Calculated properties

When Hg2AsF (R3m, rhombohedral) is calculated with DFT (PBEsol), the ρ is 8.450 g cm⁻³, the mean nearest-neighbour (NN) spacing is 2.495 Å, the a-axis length is 4.399 Å, the unit-cell parameter c is 17.42 Å and the mean distance d_avg of the 4 nearest atoms from the F site is 2.561 Å.

We ran DFT (PBE) on Mn2CO (P-6m2, hexagonal) and found that its ρ is 6.053 g cm⁻³, its mean nearest-neighbour (NN) spacing is 2.090 Å, its a-axis length is 2.901 Å, its unit-cell parameter c is 5.189 Å and its mean distance d_avg of the 6 nearest atoms from the Mn site is 2.120 Å.

We ran DFT (PBEsol) on ordered Hf0.5Zr0.5O2 (P-4m2, tetragonal) and found that its ρ is 8.442 g cm⁻³, its mean nearest-neighbour (NN) spacing is 2.062 Å, its a-axis length is 3.567 Å, its unit-cell parameter c is 5.160 Å and its mean distance d_avg of the 4 nearest atoms from the Zr site is 2.066 Å.

We ran DFT (PBE) on Ga2InAs3 (P3m1, trigonal) and found that its ρ is 5.153 g cm⁻³, its mean nearest-neighbour (NN) spacing is 2.517 Å, its a-axis length is 4.170 Å, its unit-cell parameter c is 10.25 Å and its mean distance d_avg of the 4 nearest atoms from the In site is 2.627 Å.

When Bi2OSI2 (P-4m2) is calculated with PBE+D3(BJ), the ρ is 7.455 g cm⁻³, the mean nearest-neighbour (NN) spacing is 2.866 Å, the a-axis length is 4.297 Å, the unit-cell parameter c is 8.685 Å and the mean distance d_avg of the 13 nearest atoms from the I site is 3.759 Å.

We ran DFT (PBE) on InBSb2 (P-4m2) and found that its ρ is 5.787 g cm⁻³, its mean nearest-neighbour (NN) spacing is 2.499 Å, its a-axis length is 4.114 Å, its unit-cell parameter c is 6.257 Å and its mean distance d_avg of the 4 nearest atoms from the B site is 2.400 Å.

When WNbO4 (P21/c, monoclinic) is calculated with DFT (PBE), the ρ is 8.102 g cm⁻³, the mean nearest-neighbour (NN) spacing is 2.007 Å, the a-axis length is 5.615 Å, the b-axis lattice constant is 4.987 Å, the unit-cell parameter c is 5.717 Å and the angle β between the conventional lattice vectors a and c is 119.2 °.

When ordered Si1.25Ge1.75P4 (P1, triclinic) is calculated with DFT (r2SCAN), the ρ is 3.207 g cm⁻³, the mean nearest-neighbour (NN) spacing is 2.263 Å, the a-axis length is 7.135 Å, the b-axis lattice constant is 9.658 Å, the unit-cell parameter c is 9.842 Å and the mean distance d_avg of the 3 nearest atoms from the P site is 2.309 Å.

When Bi4PO4Cl (C2/m, monoclinic) is calculated with DFT (PBEsol), the ρ is 8.815 g cm⁻³, the mean nearest-neighbour (NN) spacing is 2.389 Å, the a-axis length is 12.37 Å, the b-axis lattice constant is 3.825 Å, the unit-cell parameter c is 7.922 Å and the angle β between the conventional lattice vectors a and c is 103.8 °.

When TiSiC2 (P3m1, trigonal) (P3m1 ordering, 25% unlike pairs) is calculated with DFT (PBEsol), the ρ is 3.575 g cm⁻³, the mean nearest-neighbour (NN) spacing is 1.934 Å, the a-axis length is 3.191 Å and the unit-cell parameter c is 21.07 Å.

We ran DFT (PBEsol) on ordered ZnS0.5Te0.5 (P3m1, trigonal) and found that its ρ is 5.138 g cm⁻³, its mean nearest-neighbour (NN) spacing is 2.402 Å, its a-axis length is 4.038 Å, its unit-cell parameter c is 6.646 Å and its mean distance d_avg of the 4 nearest atoms from the Zn site is 2.485 Å.

When Ca3AsN (Pm-3m) is calculated with DFT (PBEsol), the ρ is 3.323 g cm⁻³, the mean nearest-neighbour (NN) spacing is 2.550 Å, the a-axis length is 4.710 Å and the mean distance d_avg of the 12 nearest atoms from the As site is 3.331 Å.

We ran DFT (PBEsol) on AgBaBi (P-6m2) and found that its ρ is 7.691 g cm⁻³, its mean nearest-neighbour (NN) spacing is 3.105 Å, its a-axis length is 4.873 Å, its unit-cell parameter c is 4.768 Å and its mean distance d_avg of the 3 nearest atoms from the Ag site is 2.813 Å.

When PbSrHfNbO6 (F-43m) is calculated with DFT (PBEsol), the ρ is 8.150 g cm⁻³, the mean nearest-neighbour (NN) spacing is 2.183 Å, the a-axis length is 8.142 Å and the mean distance d_avg of the 6 nearest atoms from the Nb site is 2.000 Å.

We ran DFT (PBEsol) on ordered Hf0.5Ti0.5O2 (P-4m2, tetragonal) and found that its ρ is 7.845 g cm⁻³, its mean nearest-neighbour (NN) spacing is 1.977 Å, its a-axis length is 3.467 Å, its unit-cell parameter c is 5.113 Å and its mean distance d_avg of the 4 nearest atoms from the Ti site is 1.953 Å. Experiment gives Hf0.5Ti0.5O2 (Pbcn) a density of 7.21 g/cm³.

We ran DFT (PBE) on TiWAl2 (I4/mmm, tetragonal) and found that its ρ is 7.592 g cm⁻³, its mean nearest-neighbour (NN) spacing is 2.757 Å, its a-axis length is 3.899 Å, its unit-cell parameter c is 8.222 Å and its mean distance d_avg of the 12 nearest atoms from the W site is 2.807 Å.